Computed values

When a neutral Ru-on-Pt antisite in Ru3Pt [Imm2] (36-atom cell) is calculated with DFT (r2SCAN), the electronic DOS in a window of about ±0.4 eV centered on the Fermi energy is 1.024 states/eV per atom. We ran rev-vdW-DF2 on RhAsSe3 [C2/m] and found that its volume is 22.6 A^3/atom.